Calculated properties

[r2SCAN+rVV10] As4S in Pmma: m*_DOS,e = 0.46 mₑ, smallest principal value of the conduction-band effective mass tensor = 0.25 mₑ, maximum directional electron effective mass = 0.31 mₑ, splitting between the lowest and next conduction bands at the conduction band minimum = 0.71 eV, density of states effective mass of holes m_dh = 0.73 mₑ, hole effective mass in the lightest direction = 0.26 mₑ
[an independent-particle absorption spectrum with spin-orbit coupling (PBE, with HSE06's shift)] TlLu(SO4)2 in R-3, gap: HSE06, wavelength: 589, thickness: 500: Abbe number with SOC = 52.0
[r2SCAN+D4] TiSiAs4O14 in C2: calculated density = 4.30 g/cm^3, decomposition energy ΔE_d (compound minus competing phases) = 46 meV atom⁻¹
[PBEsol] AcOsN2 in P4/mmm: computed band gap = 0.00 eV
[r2SCAN+rVV10] α-LaB3O6: minimum optical vibrational frequency = 109 cm-1, highest zone-centre vibrational frequency including the LO shift = 1566 cm-1, summed width of the hyperbolic frequency windows = 740 cm-1, lowest polar transverse optical phonon frequency ω_TO = 146 cm-1
[r2SCAN, Reuss's bound at 300 K] BaBiO2Cl in Cmcm: B_R (300 K, r2SCAN) = 35 GPa
[PBEsol] Na3Li4Be3Cl13 in P63: volume per atom = 21.6 A^3/atom
[r²SCAN] YPt2Sn in P63/mmc: enthalpy of formation = -1.10 eV per atom
[r²SCAN] Tl2TeO3 in Pmn21: ε_∞ (r2SCAN) = 4.94
[r²SCAN] BaAuGe3 in I4mm: enthalpy of formation = -0.47 eV per atom
[r²SCAN] LuGeF7 in P63/m: calculated density = 5.31 g/cm^3, decomposition energy ΔE_d (compound minus competing phases) = 29 meV atom⁻¹, atomisation energy per atom = 4.97 eV per atom
[anisotropic Eliashberg theory in PBEsol] Zr2Ta5In in P4/mmm: superconducting transition temperature from anisotropic Eliashberg theory = 8.5 K
[a learned potential, which relaxed it where DFT didn't] La6Si4I5 in Amm2: average atomic volume at the MLIP-relaxed geometry = 32.70 A^3/atom, formation energy after relaxation with a machine-learned potential only = -1.208 eV per atom, distance to the convex hull for the structure optimised solely with a machine-learnt potential = 65 meV atom⁻¹
[r²SCAN] Ba2SrCa in Fm-3m: logarithmic average phonon frequency ω_log in r2SCAN = 4.3 meV, λ_ep⟨(ħω)²⟩ with the r²SCAN functional = 17 meV²
[r2SCAN+rVV10] Ca2AcCu3O6 in C2/m: magnetization M = 0.00 μB/atom
[DD-r2SCANH with spin-orbit coupling] AgC2O2 in C2/m: computed band gap = 3.23 eV
[r²SCAN] AgMgInI6 in R3: m_e* = 1.97 mₑ
[r²SCAN] NaCo2P2 in I4/mmm: volume per atom = 15.3 A^3/atom
[r²SCAN] Na4AuPb in Fmmm: computed band gap = 0.00 eV
[r2SCAN+rVV10] Ge4Te2IBr3 in R3m: magnetization M = 0.00 μB/atom
[HSE06] Tl2Ac2SnTe5 in Cm: computed band gap = 1.81 eV
[Boltzmann equation in PET-OMat, on a structure that the potential relaxed and DFT didn't] Li2Ce3P2O4 in I4/mmm, temperature: 300: average lattice thermal conductivity at 300 K from the Boltzmann transport equation with a machine-learned potential = 6.67 W m-1 K-1, lattice thermal conductivity along the most conductive direction at 300 K from the Boltzmann transport equation with a machine-learned potential = 8.97 W m-1 K-1, lowest directional lattice thermal conductivity at 300 K from the Boltzmann transport equation with a machine-learning interatomic potential = 2.05 W m-1 K-1, κ_L,max/κ_L,min at 300 K (MLIP, BTE) = 4.38, mean lattice contribution to the thermal conductivity at 300 K with all elements monoisotopic (Boltzmann equation, machine-learnt potential) = 6.84 W m-1 K-1, MLIP-BTE average phonon linewidth normalized by frequency at 300 K = 1.8 %
[PBEsol] BaThAu2Sb2 in P-6m2: volume per atom = 27.9 A^3/atom
[rev-vdW-DF2] YPI in C2/m: calculated density = 4.37 g/cm^3, density of states at the Fermi level = 0.161 per eV per atom